With r2SCAN+U, we obtain for FeInHf2O6 in P21/c, monoclinic an atomic volume of 13.7 Å3/atom.
With r2SCAN, we obtain for the (131) Zr2TiO6 surface in Fddd, orthorhombic an E_vac − E_VBM of 7.46 eV.
Calculations on TiSnO2 in P2/m, monoclinic with r2SCAN+U+rVV10 yield a net magnetic moment μ of 0.00 μB per atom.
With r2SCAN, we obtain for YPtSn in Pnma, orthorhombic a ρ of 10.21 g/cm³, a ΔE vs. competing phases of 12 meV per atom, a crystal binding energy relative to isolated atoms of 5.52 eV/atom and an electronic DOS g(E_F) of 0.42 per eV per atom.
With r2SCAN, we obtain for the (110) MnFe8 surface in I4/mmm, tetragonal a surface energy per unit area of 2.31 J/m2.
Calculations on Na2YBe2Ni7Al12O36 in Pm, monoclinic with r2SCAN yield an E_f of -2.41 eV/atom.
Experimentally, FeS (pyrrhotite) has a formation enthalpy of -23.9 kcal/mol, or -0.518 eV/atom (298 K, iron-rich). Calculations on MnP-type FeS in Pnma, orthorhombic with r2SCAN+rVV10 yield an E_f of -0.50 eV/atom.
Calculations on the (11-1) Fe3Co4 surface in C2/m, monoclinic with r2SCAN yield a surface energy per unit area of 2.83 J/m2.
Calculations on Y2BeSi3 in P6/mmm, hexagonal with r2SCAN yield an atomic volume of 18.0 Å3/atom.
With r2SCAN+U, we obtain for NiO2 in Pa-3, cubic a ρ of 5.53 g/cm³.
Calculations on the (110) LaAlTcO5 surface in C2/c, monoclinic with r2SCAN yield a surface energy per unit area of 1.32 J/m2.
Calculations on HfRuB2 in Pnma, orthorhombic (start: HSE06) with G0W0@HSE06 with spin-orbit coupling yield a class margin from G₀W₀ quasiparticle energies of 0.26 eV and an E_inv (G0W0, negative for inverted bands) of 0.26 eV.
Calculations on Bi3TeI3F4 in P3m1, trigonal with r2SCAN+rVV10 yield a net magnetic moment μ of 0.00 μB per atom.
With r2SCAN, we obtain for Ni3Ga2Ge in C2/m, monoclinic an E_f of -0.34 eV/atom.
Calculations on AuAs3 in I-42d with r2SCAN+rVV10 yield a compression modulus of 73 GPa.
Calculations on the (10-11) NbN surface in P-62m, hexagonal with r2SCAN yield a surface energy per unit area of 2.42 J/m2.
Calculations on Mn2NbSn in Fm-3m, cubic with r2SCAN+rVV10 yield an E_f of -0.15 eV/atom.
Calculations on the (101) surface of LuCuO3 in P212121 with r2SCAN+U (remark: perhaps lowered by a distortion) yield a surface energy per unit area of 1.24 J/m2.
With r2SCANh, we obtain for Pd2TiO6 in P2/m, monoclinic a theoretical E_g^dir of 1.07 eV, a theoretical electronic band gap E_g with SOC included of 0.98 eV, a ρ of 6.37 g/cm³ and a ΔE vs. competing phases of 38 meV per atom.
With r2SCAN+rVV10, we obtain for Al2SnAs2 in P3, trigonal a ρ of 4.21 g/cm³, a ΔE vs. competing phases of 62 meV per atom and a crystal binding energy relative to isolated atoms of 3.84 eV/atom.
Calculations on CaFe3Ti4O12 in Im-3, cubic with r2SCAN+U yield a G-modulus of 113 GPa and an elastic modulus of 288 GPa.
With r2SCAN, we obtain for Ir2SnB in Pmmn, orthorhombic an E_f of -0.25 eV/atom.
Calculations on SnSF2 in P4/nmm, tetragonal with r2SCAN yield a ρ of 3.79 g/cm³, a ΔE vs. competing phases of 60 meV per atom and a crystal binding energy relative to isolated atoms of 3.79 eV/atom.
With r2SCAN, we obtain for Cu2Ru2O5 in P21, monoclinic an E_f of -0.91 eV/atom.